Computed values

r²SCAN+rVV10 gives a zirconium atom occupying a titanium lattice site in inverse spinel cobalt orthotitanate [Imma] (on 1 of 4 sublattice sites) (remark: not the ground state) a total spin moment ms of the cell of 24 Bohr magnetons and a largest atomic spin magnetic moment of 2.627 Bohr magnetons.
DFT-HSE06 gives a neutral nickel vacancy (site 5 of 5) in CrNi₁₄Cu [P4/mmm] (supercell of 32 atoms) (remark: doubtful: the cells may be in different spin or electronic states, so their differences needn't come from the stated change) a total spin moment ms of the cell of 30.55 Bohr magnetons and a largest atomic spin magnetic moment of 3.378 Bohr magnetons.
WC gives a bismuth atom occupying a selenium lattice site (next to 3 Mg and 1 Zn) in MgCd₂ZnSe₄ [P3m1] (on 1 of 16 sublattice sites) (remark: doubtful: the moment doesn't fit the electron count, so bands are partly filled on this k-mesh) a total spin moment ms of the cell of 0.778 Bohr magnetons and a largest atomic spin magnetic moment of 0.190 Bohr magnetons.
DFT-PBEsol predicts that a strontium atom occupying a lanthanum lattice site in Ba₂LaTaO₆ [R3̄] (on 1 of 4 sublattice sites) has a total spin moment ms of the cell of 1 Bohr magnetons and a largest atomic spin magnetic moment of 0.053 Bohr magnetons.
DFT-PBEsol gives a neutral gallium vacancy (site 2 of 6) in Ga₆As₅Sb [P3m1] (supercell of 36 atoms) (remark: doubtful: the moment doesn't fit the electron count, so bands are partly filled on this k-mesh) a total spin moment ms of the cell of 0.555 Bohr magnetons and a largest atomic spin magnetic moment of 0.054 Bohr magnetons.
optB88-vdW gives a ruthenium atom occupying an iridium lattice site in Mg₂IrInO₆ [R3] (on 1 of 4 sublattice sites) (remark: not the ground state) a total spin moment ms of the cell of 8.999 Bohr magnetons and a largest atomic spin magnetic moment of 1.841 Bohr magnetons.
DFT-PBEsol gives a niobium atom occupying a cadmium lattice site in cinnabar cadmium telluride [P3₁21] (on 1 of 12 sublattice sites) (remark: doubtful: the moment doesn't fit the electron count, so bands are partly filled on this k-mesh) a total spin moment ms of the cell of 1.556 Bohr magnetons and a largest atomic spin magnetic moment of 1.107 Bohr magnetons.
DFT-PBEsol predicts that Mn substituting for Ni (next to 9 Ni and 3 Si) in Ni5Si [P-62m] (1 in 30) (remark: doubtful) has a total spin moment ms of the cell of 5.332 Bohr magnetons.
TM gives a neutral Ta-on-Al antisite in AlTiTaO6 [P42nm] (36-atom cell) a total spin moment ms of the cell of 0.000 Bohr magnetons and a largest atomic spin magnetic moment of 0.001 Bohr magnetons.
rVV10 gives an indium atom occupying a silicon lattice site in silicon disulfide [P2₁/c] (on 1 of 12 sublattice sites) a total spin moment ms of the cell of 0.933 Bohr magnetons and a largest atomic spin magnetic moment of 0.126 Bohr magnetons.
HISS predicts that a lead atom occupying a vanadium lattice site in VCl₂I [Amm2] (on 1 of 8 sublattice sites) has a total spin moment ms of the cell of 13 Bohr magnetons and a largest atomic spin magnetic moment of 1.890 Bohr magnetons.
DFT-r2SCAN predicts that Fe substituting for Zn in Zn2InPN4 [Pmn21] (1 in 8) has a total spin moment ms of the cell of 4 Bohr magnetons and a largest atomic spin magnetic moment of 3.286 Bohr magnetons.
DFT (LDA) gives an antimony atom occupying a germanium lattice site in Zr₂TiGeO₈ [I4̄] (on 1 of 4 sublattice sites) a total spin moment ms of the cell of 0.999 Bohr magnetons and a largest atomic spin magnetic moment of 0.228 Bohr magnetons.
DFT-r2SCAN predicts that a neutral Br interstitial in Rb4AuBr3 [Cmmm] (32-atom cell) has a total spin moment ms of the cell of 1 Bohr magnetons and a largest atomic spin magnetic moment of 0.182 Bohr magnetons.
DFT-r2SCAN gives a neutral sulfur vacancy in La₂OS₂ [Ibam] (supercell of 30 atoms) (remark: doubtful: the moment doesn't fit the electron count, so bands are partly filled on this k-mesh) a total spin moment ms of the cell of 1.088 Bohr magnetons and a largest atomic spin magnetic moment of 0.037 Bohr magnetons.
TASK gives a scandium atom occupying a calcium lattice site in rock-salt quicklime [Fm3̄m] (6.25% Sc-doped) (remark: doubtful: the moment doesn't fit the electron count, so bands are partly filled on this k-mesh) a total spin moment ms of the cell of 0.778 Bohr magnetons and a largest atomic spin magnetic moment of 0.287 Bohr magnetons.
PBEsol+SOC predicts that a nickel atom occupying a gallium lattice site in wurtzite gallium(III) nitride (on 1 of 18 sublattice sites) has a total spin moment ms of the cell of 2.997 Bohr magnetons, a largest atomic spin magnetic moment of 1.642 Bohr magnetons and a maximum absolute site-resolved orbital moment m_orb of 0.118 Bohr magnetons.
DFT-r2SCAN gives an antimony atom occupying a magnesium lattice site in orthorhombic magnesium silicon nitride (6.25% Sb-doped) (remark: doubtful: the cell isn't fully relaxed) a total spin moment ms of the cell of 1 Bohr magnetons and a largest atomic spin magnetic moment of 0.201 Bohr magnetons.
r²SCAN+rVV10 gives a tungsten atom occupying a magnesium lattice site in magnesium sesquicarbide [C2/m] (on 1 of 16 sublattice sites) a total spin moment ms of the cell of 2 Bohr magnetons and a largest atomic spin magnetic moment of 0.931 Bohr magnetons.
TPSSh predicts that Mo substituting for Ga in chalcopyrite CuGaSe2 [I-42d] (25% Mo) has a total spin moment ms of the cell of 1 Bohr magnetons and a largest atomic spin magnetic moment of 0.834 Bohr magnetons.
r²SCAN+D3(BJ) gives a neutral hydrogen vacancy (site 2 of 2) in CaH₂O₂-II (supercell of 40 atoms) a total spin moment ms of the cell of 1 Bohr magnetons and a largest atomic spin magnetic moment of 0.791 Bohr magnetons.
HSE03 predicts that a manganese atom occupying a bismuth lattice site in La₄BiAs₂Se [P2/m] (on 1 of 4 sublattice sites) has a total spin moment ms of the cell of 5.756 Bohr magnetons and a largest atomic spin magnetic moment of 5.079 Bohr magnetons.
vdW-DF2 predicts that a neutral N-on-C antisite (site 1 of 2) in K3ReC4N4O2 [P-1] (28-atom cell) has a total spin moment ms of the cell of 1 Bohr magnetons and a largest atomic spin magnetic moment of 0.259 Bohr magnetons.
SOGGA11 predicts that a neutral hydrogen interstitial defect in bromine chloride [Cmcm] (supercell of 32 atoms) has a total spin moment ms of the cell of 1 Bohr magnetons and a largest atomic spin magnetic moment of 0.204 Bohr magnetons.